| crystal | symmetry | system | functional | remark | result |
|---|---|---|---|---|---|
| Sc4PSe3 | Pm-3m | +1% biaxial strain in the (111) plane | HSE06 | - | energy relative to the unstrained cell 1.827 meV/atom; mean in-plane stress, positive in tension 1.459 GPa |
| monoclinic Tl₂PdHgCl₆ | C2/m, #12 | +1.5% [001]/[010] shear strain | r2SCAN | without LO-TO splitting | highest zone-center phonon 353 cm⁻¹ |
| InAlBAs3 | Pmn21 | on the lattice of InAlBP3 | HSE06 | - | calculated band gap 0.73 eV |
| monoclinic Hf₂TiRuN₄ | P2/m, #10 | - | HSE03 | - | volume 10.6 Å³ per atom |